HISS gives H_i near the SiO₂/4H-SiC(11̄00) interface (1.8 Å into the 4H-SiC from interface 2, bonded to 1 Si at charge +1, bonded to 1 Si at charge -1) (remark: one site in one model; includes a wider rearrangement of the stack; involves a charge that breaks a bond of the interface's own; the defect moves or rebonds away from this site; the same calculation in HSE06 missed its lab check) an effective correlation energy U (charge 0) of 1.38 eV.
TASK predicts that an interface-adjacent H interstitial in the Al₂O₃/In₀.₅Ga₀.₅As(110) heterostructure (0.1 Å into the amorphous Al2O3 from interface 2, the lower (110) face of In0.5Ga0.5As against Al2O3, bonded to 1 As at charge +1, bonded to 1 As at charge -1) (remark: one site in one model; not converged with the cell's size; the same calculation in HSE06 missed its lab check) has an effective correlation energy U (charge 0) of -1.80 eV.
TASK gives V_Ga near the interface of SiO₂ on polar GaN surfaces (interface 1: Ga-polar GaN(0001) against SiO₂, site 5.9 Å into GaN with 4 N neighbours) (remark: one site in one model; a broken-symmetry spin state; the same calculation in HSE06 missed its lab check) an effective correlation energy U (charge 0) of 0.49 eV.